| Compound | Symmetry | Functional | Electronic density of states N(EF) with SO coupling [per eV per atom] |
|---|---|---|---|
| Pd₃Pt₂Zn | Cmmm, orthorhombic | r2SCAN | 0.87 |